Calculated properties

Crystal; Space group; Case; Method; Remark; Result
diffusion of the Al self-interstitial along the coincidence interface of RuAl(110) with Ti-terminated TiN(111); -; matched at 13:21 surface cells, rotated by 11.3°, TiN strained by 1.7% and -1.2%; DFT-r2SCAN; "this method missed its lab check; an idealized interface; the defect's lowest form includes an antisite, and might come apart; may depend on the cell's width; a path might leave an antisite behind"; "migration barrier in the easiest direction minus the bulk's 0.62 eV; migration barrier in the easiest direction minus the bulk's, plus the segregation energy -0.85 eV"
monoclinic ZrO2; P21/c; C replacing O, charge +2, spin 1, on the O site with 3 Zr at a mean 2.09 Å, about C1 symmetry; DD-PBE0 on HSE06 geometries; "such values missed their lab check; this charge is never the stable one; the ground state is unsure; not corrected for spin contamination; values under 150 MHz may be the supercell's"; "zero-field splitting D (spin-spin part only) 15959 MHz; size of the zero-field splitting E (spin-spin part only) 83 MHz"
InP; F-43m; Cd on In's site at the coherent twin boundary on (111), a rotation twin, charge -1; r2SCAN (VASP); "not checked against measurements; uncertain by about 0.005 eV from the potential step across the fault"; "segregation energy (on the site nearest the fault plane, negative if bound, from the side of the polar fault on which the guest's energy is lower) 0.004 eV; segregation energy (on the lowest site near the fault, negative if bound, from the side of the polar fault on which the guest's energy is lower) 0.000 eV"
gas-phase dissociative electron attachment e⁻ + SnCl2(OiPr) → SnCl(OiPr)⁻ + Cl; -; -; r2SCAN-D4//ωB97X-D3(BJ); not checked against measurements; thermochemical threshold energy at 0 K 0.83 eV
C-type Y2O3; -; Y vacancy defect, charge +1, spin 1, on the Y site with 6 O at a mean 2.28 Å, about C1 symmetry, nucleus: O with 1 O at 1.32 Å and 2 Y at 2.58 to 2.62 Å, 3.84 Å from the atom with the most spin, mean of 2 alike; PBEsol on HSE06 geometries; the state is in doubt; "isotropic ¹⁷O hyperfine coupling a -11.0 MHz; axial ¹⁷O hyperfine coupling b (A∥ = a + 2b) -37.4 MHz; net spin on the atom (in its Voronoi cell) 0.461 electrons"
gas-phase electron-impact dissociative ionization ZnF + e⁻ → Zn⁺ + F + 2e⁻; -; -; r2SCAN-D4//ωB97X-D3(BJ); not checked against measurements; thermochemical threshold energy at 0 K 12.55 eV
amorphous HfO2 with 6.7 OH per nm²; -; reaction O-H* + SiMe3(OMe) → O-SiMe3* + MeOH (SiMe3(OMe) = methoxytrimethylsilane), 1.19 nm² cell; ωB97M-V//r2SCAN+rVV10; "r2SCAN+rVV10 missed its lab check on barriers; one patch of a glass that a learned potential made"; "activation barrier (from the adsorbed state) 1.13 eV; transition-state energy (relative to the separated reactants) -0.29 eV"
gallium arsenide GaAs; F-43m; substitutional Mg on the Ga site at the Ga-core 90° Shockley partial, Burgers vector 1/6⟨112⟩, line along ⟨110⟩, glide plane (111), core structure: glide set, with the double-period reconstruction, one defect per 16.0 Å of line; HSE06 on r2SCAN geometries; "the same calculation in r2SCAN missed its lab check in Si; includes the potential of a charged line, which depends on the cell"; "binding energy to the dislocation (positive if they attract, Fermi level at mid-gap, charge +1 at the core and -1 in the bulk) 0.35 eV; binding energy to the dislocation (positive if they attract, charge -1) 0.22 eV"
dissociation of adsorbed Ta(HF)(NH)F4 to adsorbed Ta(NH)F4 and HF on N-terminated ε-TaN(10-11); -; -; harmonic transition-state theory on r2SCAN+rVV10//rev-vdW-DF2; "the same calculation in rev-vdW-DF2 missed its lab check on barriers; a bond is so stretched that an adsorbate may be little more than its pieces; freeing the products takes more than this barrier; no saddle was found on the path; a reactant or product has no intact minimum"; "log10 of the forward rate constant in s⁻¹ (200 °C) 12.2; log10 of the forward rate constant in s⁻¹ (300 °C) 12.5; log10 of the forward rate constant in s⁻¹ (400 °C) 12.7"
Rh(PF3)3/RhSi(011) (MnP-type, Si-terminated, axes b < a < c); -; -; rev-vdW-DF2; -; "net Bader charge on the adsorbate -0.31 e; work function change on adsorption (one adsorbate per 1.58 nm²) 0.21 eV; highest harmonic wavenumber of the adsorbate 857 cm-1"
the reaction PtCl2(CO)2* + SiCl3* → PtCl(CO)2* + SiCl4* on Si-terminated PtSi(011) (axes b < a < c); -; -; harmonic transition-state theory on rev-vdW-DF2; "this method missed its lab check on barriers; a pose with a barely broken bond is lower; further bonds break past the saddle"; "log10 of the forward rate constant in s⁻¹ (200 °C, per site at unit coverages) 7.6; log10 of the forward rate constant in s⁻¹ (300 °C, per site at unit coverages) 8.4; log10 of the forward rate constant in s⁻¹ (400 °C, per site at unit coverages) 9.0"
InP (F-43m) with Te replacing 3.7% of the P atoms (7.3×10²⁰ cm⁻³); -; periodic array of neutral dopants, at the undoped r2SCAN+rVV10 lattice, no spin-orbit coupling; HSE06 on r2SCAN geometries; not checked against measurements; dopant scattering potential for electrons (rms matrix element times cell volume, between states 0.62 Å⁻¹ apart and 0.83 eV from the band edge) 34 eV Å³
non-crystalline In–Ga–Zn oxide with [In]:[Ga]:[Zn] = 1:1:2; -; O atom (bonded to 4 Zn at 1.96 to 2.09 Å), defect-free, quenched sample 3; DFT-r2SCAN; "such values missed their lab check; a learned potential made the glass"; "quadrupole coupling C_Q of ¹⁷O 4.58 MHz; field-gradient asymmetry η 0.39"
cyclo[CH2CH2CH2CHCH]* → cyclo[CH2CH2CHCHCH]* + H* on Mo(110); -; -; rev-vdW-DF2; this method missed its lab check; "activation barrier from the adsorbed reactant 0.34 eV; energy of the transition state relative to the gas-phase reactant -1.49 eV"
the gas-phase dissociative electron attachment e⁻ + BMeBr → BMe + Br⁻; -; -; CCSD(T)//ωB97X-D3(BJ); not checked against measurements; thermochemical threshold energy at 0 K -0.12 eV
the reaction HI* → H* + I* on Si-terminated tetragonal WSi2(112); -; -; optB88-vdW//rev-vdW-DF2; not checked against measurements; reaction energy (each species adsorbed separately) -1.89 eV
bond-breaking step that turns adsorbed SiCl2 into adsorbed SiCl plus chlorine adatom on Co/Si-terminated CoSi(100); -; -; harmonic transition-state theory on r2SCAN+rVV10//rev-vdW-DF2; "the same calculation in rev-vdW-DF2 missed its lab check on barriers; the saddle has no imaginary mode on a rigid slab; the slab's lower magnetic state isn't used"; "log10 of the forward rate constant in s⁻¹ (200 °C) 10.1; log10 of the forward rate constant in s⁻¹ (300 °C) 10.5; log10 of the forward rate constant in s⁻¹ (400 °C) 10.8; log10 of the backward rate constant in s⁻¹ (300 °C, per site at unit coverages) 10.5; log10 of the reaction probability per collision from the gas (300 °C) 0.0"
W solute at the (20-21)[1-210] symmetrical tilt grain boundary in hcp Ru; -; substituting for Ru 1.3 Å from the boundary plane, one solute atom per 0.72 nm²; DFT-r2SCAN; this method missed its lab check; segregation energy from a substitutional site in bulk Ru (negative if bound) 0.03 eV
Ge–Sn hydrolysis (cluster: GeH3-SnH3, model for: GeSn, reagent and solvent: water); -; 3 further explicit waters, in pure water, direct path with no adduct; LC-ωPBE-D3(BJ)/SMD//B3LYP-D4; this method missed its lab check; "Gibbs energy barrier at 25 °C (largest rise from the reactants or any minimum reached first) 151.0 kJ/mol; log10 of the Eyring rate per bond in s⁻¹ (25 °C, in pure water) -13.7"
paired Y_Zr and V_O at the 180° DW on (100) in o-ZrO2 (Pca2_1); -; with the tetragonal pattern reversed and the polar layers in register, charge +1, defect at (0, 0, 0) and (0.25, -0.25, -0.25) of the non-polar parent's cell, 3-fold O site, one defect per 51 Å² of wall; r2SCAN+rVV10; "not checked against measurements; the wall slides freely from some places; the wall is held partway through a step, so it depends on the defects' spacing; uncorrected for its images' field, which can attract the wall"; binding energy to the wall (positive if they attract) 0.858 eV
amorphous InGaO_x (In/Ga = 1/2); -; "In atom (with a share of the trapped electrons; neighbours O at 2.13, 2.23, 2.32 and 2.64 Å; nearest metal In at 2.88 Å; 2.04 Å from the defect) at an O vacancy holding one H (charge -1; as H on metal; the missing O was bonded to 4 In; nearest metals In at 2.0 Å, In at 2.1 Å, In at 2.2 Å, In at 2.8 Å and Ga at 3.3 Å)"; LAK ΔSCF on r2SCAN geometries; "not checked against measurements; a learned potential made the glass; metals trap two of the electrons, and in HSE06 such forms are almost never as stable as charge +1; without the cell's charged background, about 0.2 eV higher per unit of positive charge"; core-level In 3d binding-energy shift (relative to its element's mean in the defect-free film) -0.02 eV
the gas-phase reaction CoCl2 + SiH4 → CoHCl + SiH3Cl; -; -; transition-state theory on r2SCAN-D4//PBE0-D3(BJ); "not checked against measurements; the saddle lies below the separated products; oxidative addition wasn't searched"; "log10 of the rate per molecule in s⁻¹ under 100 Pa of the co-reactant (200 °C) -2.8; log10 of the rate per molecule in s⁻¹ under 100 Pa of the co-reactant (300 °C) -1.6; log10 of the rate per molecule in s⁻¹ under 100 Pa of the co-reactant (400 °C) -0.8"
Al5W intermetallic; P6322; stoichiometric crystal; PBEsol + transition-state theory with r2SCAN vibrations; "the same calculation in r2SCAN missed its lab check on diffusion in compounds; a lower path may exist"; "Arrhenius activation energy at 300 °C of the net-transport (not tracer) diffusivity of whole formula units (in the basal plane) 4.61 eV; log10 of the net-transport (not tracer) diffusivity of whole formula units in cm²/s at 100 °C (in the basal plane) -61.1; log10 of the net-transport (not tracer) diffusivity of whole formula units in cm²/s at 300 °C (in the basal plane) -39.3; log10 of the net-transport (not tracer) diffusivity of whole formula units in cm²/s at 400 °C (in the basal plane) -33.3"
polar Pca2₁ phase of ZrO2 with 12.5 cat.% Er and compensating vacancies on 3.12% of O sites; -; stress-free, one quasi-random Zr28Er4O62 cell, single domain, axis 1 the long one and 3 along the polarization as counted from fluorite; DFT-PBEsol; "not checked against measurements; a more distorted form of the stress-free polar phase is lower"; "elastic constant C11 333 GPa; elastic constant C22 351 GPa; elastic constant C33 362 GPa; elastic constant C23 129 GPa; elastic constant C13 118 GPa; elastic constant C12 142 GPa"
ferroelectric t-BaTiO3(001) (P4mm) between (001)-oriented iridium plates with no voltage across them; -; 17 cation planes thick, ending in TiO2, fcc Ir strained to fit the film, abrupt single-domain model, planes counted from the interface that the polarization points away from; r2SCAN+rVV10; not checked against measurements; "out-of-plane polar cation-anion offset in cation plane 1 0.01 Å; out-of-plane polar cation-anion offset in cation plane 2 0.10 Å; out-of-plane polar cation-anion offset in cation plane 3 0.09 Å; out-of-plane polar cation-anion offset in cation plane 4 0.08 Å; out-of-plane polar cation-anion offset in cation plane 5 0.09 Å; out-of-plane polar cation-anion offset in cation plane 6 0.07 Å"
non-crystalline In–Ga–Zn oxide with [In]:[Ga]:[Zn] = 10:1:1; -; defect-free; LAK ΔSCF on r2SCAN geometries; "such values missed their lab check; a learned potential made the glass"; "change in the mean binding-energy difference O 1s less Ga 2p (relative to crystalline β-Ga2O3, mean over 4 quenched samples) -0.43 eV; change in the mean binding-energy difference O 1s less Ga 2p (relative to crystalline β-Ga2O3, lowest of 4 quenched samples) -0.52 eV; change in the mean binding-energy difference O 1s less Ga 2p (relative to crystalline β-Ga2O3, highest of 4 quenched samples) -0.33 eV; scatter (1σ) of the change in the mean binding-energy difference O 1s less Ga 2p (over 4 quenched samples) 0.09 eV; change in the mean binding-energy difference O 1s less In 3d (relative to crystalline In2O3, mean over 4 quenched samples) -0.10 eV; change in the mean binding-energy difference O 1s less In 3d (relative to crystalline In2O3, lowest of 4 quenched samples) -0.15 eV"
clean amorphous InGaZnO4 surface; -; "surface Zn atom (bonded to 3 O, and to Cl of the adsorbate; 1.7 Å below the adsorbate-free surface's top heavy atom) beside intact adsorbed GaCl3, coverage 0.86 per nm²"; PBEsol ΔSCF on r2SCAN+rVV10 geometries; "its lab check passed, but had no case like this; one small patch, and a learned potential made the glass; partly dissociated, with a bond stretched by over 18%"; core-level Zn 2p3/2 binding-energy shift (relative to the substrate's own line) 0.41 eV
oxidation of the Ge–H bond in GeH3-H by H2O2 in aqueous solution; -; 3 further explicit waters, etchant at 1 mol/L, one-step oxidation; r2SCAN-D4/SMD//B3LYP-D4; this method missed its lab check; "Gibbs energy of the reactant complex relative to the separated reactants (25 °C) 26.8 kJ/mol; Gibbs energy of the transition state relative to the separated reactants (Ge-O forms, H-O forms, Ge-H breaks, O-O breaks and 4 H transfers, 25 °C) 92.2 kJ/mol; Gibbs energy of the product complex relative to the separated reactants (25 °C) -341.0 kJ/mol"
a Si vacancy with added 2 H near the interface of SiO2 on Si(001) (model 3); -; 3.4 Å into the Si from interface 1; DFT-r2SCAN; "one site in one model; shallow levels aren't counted"; "stable charge with the Fermi level at the VBM of Si 0.00 e; stable charge with the Fermi level at the CBM of Si -1 e"
an isolated pair of neutral Y and Ba atoms; -; lowest electronic state found, relative to the separate atoms; scalar-relativistic LDA; not checked against measurements; "interaction energy (0.35 Å apart) 8342.2 eV; interaction energy (0.4 Å apart) 5716.4 eV; interaction energy (0.45 Å apart) 4097.3 eV; interaction energy (0.5 Å apart) 3043.2 eV; interaction energy (0.6 Å apart) 1752.5 eV; interaction energy (0.7 Å apart) 1024.2 eV"
polar Pca2₁ phase of Hf0.5Zr0.5O2 with 18.8 cat.% Yb and compensating vacancies on 4.69% of O sites; -; stress-free, one quasi-random Hf13Zr13Yb6O61 cell, single domain, axis 1 the long one and 3 along the polarization as counted from fluorite; r2SCAN+rVV10; "not checked against measurements; the polar phase is strongly distorted"; "elastic constant C11 358 GPa; elastic constant C22 389 GPa; elastic constant C33 390 GPa; elastic constant C23 136 GPa; elastic constant C13 120 GPa; elastic constant C12 140 GPa"
oxygen vacancy near the a-SiO2/a-InGaZnO4 interface; -; 3.1 Å into the amorphous InGaZnO4 from interface 2, total charge 0, reaction: the O vacancy + H2 → 2 H on its cations; RPBE + transition-state theory with a kT/h prefactor; "one path at one site in one model; an end point may not be fully relaxed; more than one step, with one saddle converged; the path dips below its end; not checked against measurements"; "log10 of the zero-point-corrected reverse rate per second (at 125 °C) 2.0; log10 of the zero-point-corrected reverse rate per second (at 400 °C) 6.7"